First-principles data

Al4As4InN [R3m] by PET-OMat-S (machine-learned potential) (remark: without LO-TO splitting) => highest Γ-point phonon frequency 678 1/cm